crystal	symmetry	case	method	remark	result
Ni5Zn	Cmmm	uniaxial strain ε = +1.5% along [100]	PBEsol	-	density of states N(E) averaged over approximately E_F ± 0.2 eV 1.252 states/eV per atom; near-E_F spin polarization -59.65 %; maximum site-projected spin moment 0.438 μB; E_strain 1.212 meV atom⁻¹; uniaxial tensile stress (negative in compression) 2.340 GPa
Ag6Au2Bi	Immm	+1.5% [100]/[001] shear strain	PBEsol	doubtful	density of states N(E) averaged over approximately E_F ± 0.2 eV 0.250 states/eV per atom
Al2Te5	C2/m	-	HSE06	-	density of states N(E) averaged over approximately E_F ± 0.2 eV 0.358 states/eV per atom
Co4AgPd	P4/mmm	-	SCAN	-	density of states N(E) averaged over approximately E_F ± 0.2 eV 0.741 states/eV per atom; near-E_F spin polarization -63.98 %; maximum site-projected spin moment 1.956 μB
TaW3	Immm	+3% biaxial strain parallel to (100), zero out-of-plane strain	PBEsol	-	density of states N(E) averaged over approximately E_F ± 0.2 eV 0.408 states/eV per atom; average electron speed at the Fermi level 7.205 10⁵ m/s; E_strain 57.41 meV atom⁻¹; half-trace of the in-plane stress tensor (compression negative) 17.87 GPa
GdCoAl2	Cmmm	-	PBEsol	-	density of states N(E) averaged over approximately E_F ± 0.2 eV 0.736 states/eV per atom; near-E_F spin polarization 1.42 %; maximum site-projected spin moment 6.825 μB
CaCu2GaY	Imm2	at the lattice parameters of CaYIr2Ga	HISS	-	density of states N(E) averaged over approximately E_F ± 0.2 eV 0.475 states/eV per atom
LaPtAuPb2	P4/nmm	-	HSE06	-	density of states N(E) averaged over approximately E_F ± 0.2 eV 0.281 states/eV per atom
Au4Cu3Pt	Pmmm	at the lattice parameters of NiAu4Cu3	PBEsol	-	density of states N(E) averaged over approximately E_F ± 0.2 eV 0.343 states/eV per atom
L12 TaIr3	Pm-3m	-	LDA	-	density of states N(E) averaged over approximately E_F ± 0.2 eV 0.382 states/eV per atom; average electron speed at the Fermi level 5.964 10⁵ m/s
Nb2Ru3Ti3	Cmmm	+4.5% [010]/[100] shear strain	PBEsol	-	density of states N(E) averaged over approximately E_F ± 0.2 eV 0.701 states/eV per atom; E_strain 6.946 meV atom⁻¹; shear stress 3.254 GPa
CrMn3Re2	R-3m	-	PBEsol	-	density of states N(E) averaged over approximately E_F ± 0.2 eV 0.755 states/eV per atom
AgHfPd	I4mm	-	PBEsol	-	density of states N(E) averaged over approximately E_F ± 0.2 eV 0.371 states/eV per atom; average electron speed at the Fermi level 5.322 10⁵ m/s; Hill-averaged shear modulus G_H 58.45 GPa; E_Hill 156.3 GPa; elastic stiffness coefficient c11 200.6 GPa; elastic stiffness coefficient c12 164.7 GPa
2H-NbSe2	P63/mmc	+2% uniaxial strain along [11-20]	HISS	-	density of states N(E) averaged over approximately E_F ± 0.2 eV 0.761 states/eV per atom
Nb5Ir	Cmmm	-	MS2	-	density of states N(E) averaged over approximately E_F ± 0.2 eV 0.583 states/eV per atom
Ag3Al3Co2	P4/mmm	-	LDA	-	density of states N(E) averaged over approximately E_F ± 0.2 eV 0.514 states/eV per atom; near-E_F spin polarization 5.99 %; maximum site-projected spin moment 0.315 μB